DFT results

Ni5Sb in Cmmm by optB88-vdW => enthalpy of formation 0.02 eV atom⁻¹
GaRh3 in P63/mmc by GGA-PBEsol => enthalpy of formation -0.29 eV atom⁻¹
BiInTe2 in R-3m by RPA@r2SCAN => enthalpy of formation -0.25 eV atom⁻¹
InHOS in P21/m by r²SCAN => enthalpy of formation -1.13 eV atom⁻¹
TiAg2Fr2Te4 in C222 by PET-MAD-S 1.6+D3(BJ) (machine-learned potential) => enthalpy of formation -0.82 eV atom⁻¹
PbPtPO6 in P312 by GGA-PBEsol => enthalpy of formation -1.27 eV atom⁻¹
Tl2NaRbSi2 in P4mm by PET-OMat-S (machine-learned potential) => enthalpy of formation 0.21 eV atom⁻¹
SnSi6C in P3m1 by GGA-PBEsol => enthalpy of formation 0.40 eV atom⁻¹
ZnCuPtTi in I-4m2 by r2SCAN+rVV10 (remark: doubtful: it includes the strain energy of another functional's geometry) => enthalpy of formation -0.55 eV atom⁻¹
AgK2F3 in Immm by r2SCAN+SOC => enthalpy of formation -2.32 eV atom⁻¹
Nb2LuLaO8 in I-4 by GGA-PBEsol => enthalpy of formation -3.18 eV atom⁻¹
CdB2O4 in Cccm by PBEsol+D3(BJ) (remark: doubtful: it includes the strain energy of another functional's geometry) => enthalpy of formation -2.05 eV atom⁻¹
WNbS4 in C2/m by LDA => enthalpy of formation -1.07 eV atom⁻¹
Rh3In in I4/mmm by r2SCAN+rVV10 => enthalpy of formation -0.21 eV atom⁻¹
CdSn4STe4 in R3m by r²SCAN => enthalpy of formation -0.31 eV atom⁻¹
Cd3Sb2S4Te2 in R-3m by rVV10 => enthalpy of formation -0.44 eV atom⁻¹
SrCa2Se3 in P-3m1 by MACE-MPA-0+D3(BJ) (machine-learned potential) => enthalpy of formation -2.13 eV atom⁻¹
Mg4CsSb3 in P4/mmm by LDA => enthalpy of formation -0.54 eV atom⁻¹
Cu2GeSSe2 in Cmc21 by LDA => enthalpy of formation -0.28 eV atom⁻¹
LuScBiTe in P1 by r²SCAN => enthalpy of formation -1.10 eV atom⁻¹
Pb3BaSb2O in I4mm by GGA-PBEsol => enthalpy of formation -0.62 eV atom⁻¹
AlCu2Ti3 in P4/mmm by rSCAN (remark: doubtful: it includes the strain energy of another functional's geometry) => enthalpy of formation -0.19 eV atom⁻¹
InCd2NaS4 in I-42m by HSE => enthalpy of formation -0.85 eV atom⁻¹
PbHgBr2I2 in C2/m by vdW-DF3-opt2 => enthalpy of formation -0.82 eV atom⁻¹
Zn5Pt3 in Cmmm by MACE-MPA-0 (machine-learned potential) => enthalpy of formation -0.46 eV atom⁻¹
Zn3Hg2SSe4 in R3m by r²SCAN => enthalpy of formation -0.59 eV atom⁻¹
Mg2SiGeSb4 in I-4 by GGA-PBEsol => enthalpy of formation -0.03 eV atom⁻¹
Al3Co2Si in Pn-3m by LDA => enthalpy of formation -0.42 eV atom⁻¹
Cd3Be3S5Se in P3m1 by r²SCAN => enthalpy of formation -0.85 eV atom⁻¹
RuTi3 in Pm-3n by GGA-PBEsol => enthalpy of formation -0.28 eV atom⁻¹
LaCu4Zn2 in I4/mmm by GGA-PBEsol => enthalpy of formation -0.19 eV atom⁻¹
WSn2S5Se in P3m1 by rVV10 => enthalpy of formation -0.41 eV atom⁻¹